First-principles data

Compound, Space group, Method, Remark, Result
BaMg5Sn2, "Immm, #71", r2SCAN+rVV10, -, work of adhesion to sapphire(0001) (r2SCAN+rVV10) 1.93 J/m^2; Wad/W_coh on α-Al2O3(0001) (r2SCAN+rVV10) 1.19
β-Al1.5Ga0.5O3/β-AlGaO3 on β-AlGaO3(−201), -, a dielectric-dependent hybrid+SOC, -, conduction band offset ΔEc (positive if lower in β-Al1.5Ga0.5O3) -0.396 eV; calculated bandgap of β-Al1.5Ga0.5O3 6.93 eV; calculated bandgap of β-AlGaO3 6.33 eV
I-42d ZnSiAs2(110) covered by Fm-3m Co2FeGa(110), -, r2SCAN+rVV10, this method failed a lab check: work of separation, work of separation per unit area 2.21 J/m^2
Ta3Re on amorphous ZrO2, -, r2SCAN with HSE06 band edges, a learned potential made the glass; doubtful, p-type barrier height 3.94 eV
"C2/c Y2SiO5(11-1) covered by P63/mmc Ho(0001), lattice match 2", -, r2SCAN+rVV10, -, closest atomic contact across the interface 2.19 Å; interface dipole potential 1.59 eV
R-3c MgCO3(10-14) covered by I4/mmm NbGa3(101), -, r2SCAN+rVV10, this method failed a lab check: work of separation, work of separation per unit area 0.418 J/m^2
MoTeSe/WSeTe bilayer, -, r2SCAN+rVV10, -, areal binding energy 17.8 meV/Å^2; interlayer separation 3.71 Å; interface dipole energy 0.145 eV
MgBr2/GaS bilayer, -, HSE06 with r2SCAN's spin-orbit shift, -, calculated bandgap of GaS 3.30 eV; calculated bandgap of MgBr2 5.90 eV
TbAl2Ge2(10-13), "P-3m1, #164", r2SCAN, -, vacuum work function 4.1 eV
4H-SiC/a-Mg2Y2O5 interface, -, r2SCAN with hybrid band edges, a learned potential made the glass; this method failed a lab check: barrier for electrons, conduction band offset ΔEc (positive if lower in 4H-SiC) 0.00600 eV
I41/amd Mg2NF(101) covered by I4/mcm Pt3Ge(112), -, r2SCAN+rVV10, -, closest atomic contact across the interface 1.88 Å; interface dipole potential 2.42 eV
"F-43m CdS(100)/Cmce Ba2PdF6(100), lattice match 2", -, r2SCAN+rVV10 with HSE06 band edges, -, valence band offset ΔEv (positive if lower in Ba2PdF6) 1.44 eV; conduction band offset ΔEc (positive if lower in Ba2PdF6) -0.475 eV
P63/mmc Mg(10-11) on P42/mnm TiO2(100), -, r2SCAN+rVV10 with HSE06 band edges, this method failed a lab check: a barrier's change between two metals on one substrate, n-type barrier height 0.468 eV; p-type barrier height 2.91 eV
Pnma GeSe(100)/Pnma BeAl2O4(100), -, r2SCAN+rVV10 with HSE06 band edges, -, valence band offset ΔEv (positive if lower in BeAl2O4) 2.84 eV; conduction band offset ΔEc (positive if lower in BeAl2O4) -4.23 eV
amorphous SiO2/HfO2 stack with an oxide layer whose cations are 50% gallium and 50% tin, -, r2SCAN, a learned potential made the glass, Vt shift 0.035 V; extra thickness 2.43 Å; energy per cation relative to the crystalline oxide 0.567 eV
I41md NbP(101)/Pnnm RuP2(001) interface, -, r2SCAN+rVV10 with HSE06 band edges, this method failed a lab check: a barrier's change between two metals on one substrate, n-type barrier height 0.449 eV; p-type barrier height 0.597 eV
Pm-3n Nb3Ge(111)/R-3m NiBr2(0001) interface, -, r2SCAN+rVV10 with HSE06 band edges, this method failed a lab check: a barrier's change between two metals on one substrate, n-type barrier height 1.04 eV; p-type barrier height 2.24 eV
P-4m2 InGaAs2(100) [zincblende (110)] covered by P42/nmc ZrO2(100), -, r2SCAN+rVV10, -, work of separation per unit area 0.754 J/m^2; closest atomic contact across the interface 1.82 Å; interface dipole potential -1.41 eV
P42/nmc ZrO2(100)/Pnnm FeAs2(010), -, r2SCAN+rVV10 with HSE06 band edges, -, valence band offset ΔEv (positive if lower in FeAs2) -3.26 eV; conduction band offset ΔEc (positive if lower in FeAs2) 1.11 eV
SrZn2O3, "Cmc21, #36", DD-r2SCANH with spin-orbit coupling, -, calculated band gap 4.4 eV
Fm-3m LiF(100) covered by Fm-3m PbSe(100), -, r2SCAN+rVV10, -, work of separation per unit area 0.293 J/m^2; closest atomic contact across the interface 3.09 Å; interface dipole potential 0.395 eV
Rh(111)/YF3(010) (β-YF3 structure), -, r2SCAN+rVV10 with HSE06 band edges, -, n-type barrier height 3.93 eV
Fm-3m ZrO2(110)/Fd-3m Ca2Ta2O7(110), -, r2SCAN+rVV10 with HSE06 band edges, -, valence band offset ΔEv (positive if lower in Ca2Ta2O7) -0.677 eV; conduction band offset ΔEc (positive if lower in Ca2Ta2O7) 0.606 eV
F-43m TmNiSb(110) covered by Fm-3m CsF(100), -, r2SCAN+rVV10, -, work of separation per unit area 0.896 J/m^2; closest atomic contact across the interface 2.13 Å; interface dipole potential -3.31 eV
"F-43m BP(111)A/Pbam Ca2SnO4(010), lattice match 2", -, r2SCAN+rVV10 with HSE06 band edges, -, valence band offset ΔEv (positive if lower in Ca2SnO4) 2.23 eV; conduction band offset ΔEc (positive if lower in Ca2SnO4) -0.297 eV
"Pnnm NiSb2(010) covered by Fm-3m Rh(110), lattice match 2", -, r2SCAN+rVV10, -, work of separation per unit area 3.38 J/m^2; closest atomic contact across the interface 2.56 Å; contact potential difference -0.0497 eV
"P-6m2 NbN(10-12) on P-42m AgIn5Se8(001), fit 2", -, r2SCAN+rVV10, this method failed a lab check: work of separation, work of separation per unit area 2.80 J/m^2
P21/c TaON(100)/Fd-3m Ca2Ta2O7(100), -, r2SCAN+rVV10 with HSE06 band edges, -, valence band offset ΔEv (positive if lower in Ca2Ta2O7) -1.58 eV; conduction band offset ΔEc (positive if lower in Ca2Ta2O7) -2.22 eV
P-4m2 HgCdTe2(100) [zincblende (110)] covered by P63/mcm Zr5Si3(10-10), -, r2SCAN+rVV10, this method failed a lab check: work of separation, work of separation per unit area 2.25 J/m^2
P-4m2 Si3Ge(112) [diamond structure (110)] on Fm-3m Na2O(110), -, r2SCAN+rVV10 with HSE06 band edges, -, valence band offset ΔEv (positive if lower in Na2O) 3.46 eV; conduction band offset ΔEc (positive if lower in Na2O) 0.690 eV
Ti3SiC2 contact on GaP(001), -, r2SCAN with HSE06 band edges, this method failed a lab check: a barrier's change between two contacts on one III–V crystal; this method failed a lab check: a barrier's change between two nitrides or other such compounds on Si or Ge, n-type barrier height 0.967 eV; p-type barrier height 1.27 eV
Cmcm CsCuO(100)/Fm-3m HfO2(110), -, r2SCAN+rVV10 with HSE06 band edges, -, valence band offset ΔEv (positive if lower in HfO2) 2.17 eV; conduction band offset ΔEc (positive if lower in HfO2) -1.08 eV